1. carbon-doped silicon (Fd-3m) with a substitutional dopant concentration of 2.3×10²⁰ cm⁻³ (0.463 at.%), neutral dopants arranged periodically, fixed undoped r2SCAN cell, without spin-orbit interaction: r²SCAN (remark: not checked against measurements) conduction electron group velocity as a fraction of the undoped band's at the filling level for one electron per dopant atom, corrected for folding by the dopant superlattice 0.97, spectral weight of the unfolded conduction band at the level corresponding to one electron per dopant 98 %, C-projected weight of the conduction band at the E_F expected for one electron per dopant 1.0 %, percentage contribution of the replaced atom to the undoped conduction band, at the level it would fill to if each dopant gave one electron 0.5 %
2. β-Ga2O3:F (C2/m) with [F] = 1.6×10²¹ cm⁻³ (2.78% of the O sites), neutral dopant in a periodic supercell, site coordinated by 3 Ga (1 tetrahedral), undoped r2SCAN lattice parameters, C_s site symmetry, without SOC: r²SCAN (remark: not checked against measurements; another form is close in energy, and other methods may prefer it) v_doped/v_undoped (band velocity at the Fermi surface, supercell folding corrected) 1, band-unfolding weight on the Fermi surface 97 %, proportion of the band's wavefunction weight on F sites at E = E_F 1.2 %, contribution of the replaced host atom to the band at the Fermi surface before doping 1.5 %
3. Si3Ge:Sb (P-4m2, [Sb] = 2.5×10²⁰ cm⁻³, 0.694% of Si sites), ordered alloy, periodic array of neutral dopants, site beside 2 Si and 2 Ge, at the undoped r2SCAN lattice, site symmetry mm2, no spin-orbit coupling: LAK on r2SCAN geometries (remark: not checked against measurements; another form is close in energy, and other methods may prefer it) v_doped/v_undoped (band velocity at the Fermi surface, supercell folding corrected) 1.01, band-unfolding weight on the Fermi surface 99 %, proportion of the band's wavefunction weight on Sb sites at E = E_F 1.8 %, contribution of the replaced host atom to the band at the Fermi surface before doping 0.5 %
4. InAs:B (F-43m, [B] = 1.1×10²¹ cm⁻³, 6.25% of the In sublattice), periodic doping, neutral charge state, lattice vectors held at pristine r2SCAN+rVV10 values, SOC off: LAK on r2SCAN geometries (remark: not checked against measurements) conduction electron group velocity as a fraction of the undoped band's at the filling level for one electron per dopant atom, corrected for folding by the dopant superlattice 0.92, spectral weight of the unfolded conduction band at the level corresponding to one electron per dopant 77 %, B-projected weight of the conduction band at the E_F expected for one electron per dopant 5.3 %, percentage contribution of the replaced atom to the undoped conduction band, at the level it would fill to if each dopant gave one electron 3.3 %
5. hexagonal SiC (4H, P6₃mc) with 1.3×10²¹ Sb atoms/cm³ occupying 2.78% of the C positions, neutral dopant in a periodic supercell, hexagonal site with 4 Si neighbors, undoped r2SCAN lattice parameters, 3m site symmetry, without SOC: TASK on r2SCAN geometries (remark: not checked against measurements; another form is close in energy, and other methods may prefer it; the mass is rough, as the band is strongly mixed) v_doped/v_undoped (band velocity at the Fermi surface, supercell folding corrected) 0.96
6. F-43m InAs host with germanium incorporated at 3.12% of the arsenic lattice positions (5.6×10²⁰ cm⁻³), periodic doping, neutral charge state, lattice vectors held at pristine r2SCAN+rVV10 values, SOC off: HSE06 on r2SCAN geometries (remark: not checked against measurements) v_doped/v_undoped (band velocity at the Fermi surface, supercell folding corrected) 1.02, band-unfolding weight on the Fermi surface 85 %, proportion of the band's wavefunction weight on Ge sites at E = E_F 8.2 %, contribution of the replaced host atom to the band at the Fermi surface before doping 2.3 %
7. SiGe:Ga (F-43m, [Ga] = 1.5×10²¹ cm⁻³, 6.25% of the Si sublattice), ordered alloy, periodically repeated neutral dopants, lattice constants fixed at the undoped r2SCAN values, no SOC: HSE06 on r2SCAN geometries (remark: not checked against measurements) v_doped/v_undoped (band velocity at the Fermi surface, supercell folding corrected) 1.02, band-unfolding weight on the Fermi surface 83 %, proportion of the band's wavefunction weight on Ga sites at E = E_F 7.4 %, contribution of the replaced host atom to the band at the Fermi surface before doping 2.5 %
8. 3C-SiC (F-43m) with N on 3.12% of the C sites (1.5×10²¹ cm⁻³), periodic array of neutral dopants, at the undoped r2SCAN lattice, no spin-orbit coupling: HSE06 on r2SCAN geometries (remark: not checked against measurements) v_doped/v_undoped (band velocity at the Fermi surface, supercell folding corrected) 1.01, band-unfolding weight on the Fermi surface 93 %, proportion of the band's wavefunction weight on N sites at E = E_F 2.4 %, contribution of the replaced host atom to the band at the Fermi surface before doping 0.9 %